First-principles data

Within collision-limit rate theory on ωB97M-V//ωB97X-D3(BJ), the gas-phase protolysis Ir(acac)(cod) + CH3CH(CH3)OH → Ir(CH3CH(CH3)O)(cod) + Hacac (Hacac: acetylacetone (enol), acac: acetylacetonate, cod: 1,5-cyclooctadiene) (remark: this method missed its lab check on rates; no saddle was found, and the real rate may be far lower) is found to have a log10 of an upper bound on the reaction probability per collision (100 °C, high-pressure limit) of -19.0, a log10 of an upper bound on the reaction probability per collision (200 °C, high-pressure limit) of -14.9, a log10 of an upper bound on the reaction probability per collision (300 °C, high-pressure limit) of -12.3 and a log10 of an upper bound on the reaction probability per collision (400 °C, high-pressure limit) of -10.4.
Within collision-limit rate theory on ωB97M-V//ωB97X-D3(BJ), In(CH<sub>3</sub>O)<sub>2</sub>F + CH<sub>3</sub>OH → In(CH<sub>3</sub>O)<sub>3</sub> + HF (gas-phase protonolysis) (remark: this method missed its lab check on rates; no saddle was found, and the real rate may be far lower) is found to have a log10 of an upper bound on the reaction probability per collision (100 °C, high-pressure limit) of -6.3, a log10 of an upper bound on the reaction probability per collision (200 °C, high-pressure limit) of -5.3, a log10 of an upper bound on the reaction probability per collision (300 °C, high-pressure limit) of -4.6 and a log10 of an upper bound on the reaction probability per collision (400 °C, high-pressure limit) of -4.1.
the gas-phase protolysis HfH3Cl + H2 → HfH4 + HCl was studied in collision-limit rate theory on ωB97M-V//ωB97X-D3(BJ) (remark: this method missed its lab check on rates; no saddle was found, and the real rate may be far lower), where its log10 of an upper bound on the reaction probability per collision (100 °C, high-pressure limit) equals -29.5, its log10 of an upper bound on the reaction probability per collision (200 °C, high-pressure limit) equals -23.4, its log10 of an upper bound on the reaction probability per collision (300 °C, high-pressure limit) equals -19.4 and its log10 of an upper bound on the reaction probability per collision (400 °C, high-pressure limit) equals -16.5.
Within collision-limit rate theory on ωB97M-V//ωB97X-D3(BJ), the ligand redistribution Sc(CH<sub>3</sub>)<sub>2</sub>Br(g) + Al(CH<sub>3</sub>)<sub>3</sub>(g) → Sc(CH<sub>3</sub>)<sub>3</sub>(g) + Al(CH<sub>3</sub>)<sub>2</sub>Br(g) (remark: not checked against measurements; no saddle was found, and the real rate may be far lower; the pair may be trapped as a complex) is found to have a log10 of an upper bound on the reaction probability per collision (100 °C, high-pressure limit) of -8.8, a log10 of an upper bound on the reaction probability per collision (200 °C, high-pressure limit) of -6.8, a log10 of an upper bound on the reaction probability per collision (300 °C, high-pressure limit) of -5.4 and a log10 of an upper bound on the reaction probability per collision (400 °C, high-pressure limit) of -4.5.
Within collision-limit rate theory on ωB97M-V//ωB97X-D3(BJ), the ligand redistribution Sc(CH<sub>3</sub>)<sub>2</sub>Cl(g) + Al(CH<sub>3</sub>)<sub>3</sub>(g) → Sc(CH<sub>3</sub>)<sub>3</sub>(g) + Al(CH<sub>3</sub>)<sub>2</sub>Cl(g) (remark: not checked against measurements; no saddle was found, and the real rate may be far lower; the pair may be trapped as a complex) is found to have a log10 of an upper bound on the reaction probability per collision (100 °C, high-pressure limit) of -8.3, a log10 of an upper bound on the reaction probability per collision (200 °C, high-pressure limit) of -6.4, a log10 of an upper bound on the reaction probability per collision (300 °C, high-pressure limit) of -5.1 and a log10 of an upper bound on the reaction probability per collision (400 °C, high-pressure limit) of -4.2.
the ligand redistribution Zr(CH<sub>3</sub>)Cl<sub>3</sub>(g) + Al(CH<sub>3</sub>)<sub>3</sub>(g) → Zr(CH<sub>3</sub>)<sub>2</sub>Cl<sub>2</sub>(g) + Al(CH<sub>3</sub>)<sub>2</sub>Cl(g) was studied in collision-limit rate theory on ωB97M-V//ωB97X-D3(BJ) (remark: not checked against measurements; no saddle was found, and the real rate may be far lower), where its log10 of an upper bound on the reaction probability per collision (100 °C, high-pressure limit) equals -2.5, its log10 of an upper bound on the reaction probability per collision (200 °C, high-pressure limit) equals -1.8, its log10 of an upper bound on the reaction probability per collision (300 °C, high-pressure limit) equals -1.3 and its log10 of an upper bound on the reaction probability per collision (400 °C, high-pressure limit) equals -1.0.
the gas-phase ligand exchange SnCl2 + SiH3N(CH3)2 → Sn(N(CH3)2)Cl + SiH3Cl was studied in collision-limit rate theory on ωB97M-V//ωB97X-D3(BJ) (remark: not checked against measurements; no saddle was found, and the real rate may be far lower), where its log10 of an upper bound on the reaction probability per collision (100 °C, high-pressure limit) equals -5.5, its log10 of an upper bound on the reaction probability per collision (200 °C, high-pressure limit) equals -4.5, its log10 of an upper bound on the reaction probability per collision (300 °C, high-pressure limit) equals -3.9 and its log10 of an upper bound on the reaction probability per collision (400 °C, high-pressure limit) equals -3.4.
Within collision-limit rate theory on ωB97M-V//ωB97X-D3(BJ), the gas-phase ligand exchange ScCp2Cl + AlCl3 → ScCpCl2 + AlCpCl2 (remark: not checked against measurements; no saddle was found, and the real rate may be far lower; the pair may be trapped as a complex) is found to have a log10 of an upper bound on the reaction probability per collision (100 °C, high-pressure limit) of -5.6, a log10 of an upper bound on the reaction probability per collision (200 °C, high-pressure limit) of -4.1, a log10 of an upper bound on the reaction probability per collision (300 °C, high-pressure limit) of -3.1 and a log10 of an upper bound on the reaction probability per collision (400 °C, high-pressure limit) of -2.4.
the gas-phase protolysis Cu(hfac)(vtms) + N2H4 → Cu(NH2NH)(vtms) + Hhfac (Hhfac: hexafluoroacetylacetone (enol), hfac: hexafluoroacetylacetonate, vtms: vinyltrimethylsilane, SiC5H12) was studied in collision-limit rate theory on ωB97M-V//ωB97X-D3(BJ) (remark: this method missed its lab check on rates; no saddle was found, and the real rate may be far lower), where its log10 of an upper bound on the reaction probability per collision (100 °C, high-pressure limit) equals -21.3, its log10 of an upper bound on the reaction probability per collision (200 °C, high-pressure limit) equals -16.5, its log10 of an upper bound on the reaction probability per collision (300 °C, high-pressure limit) equals -13.3 and its log10 of an upper bound on the reaction probability per collision (400 °C, high-pressure limit) equals -11.1.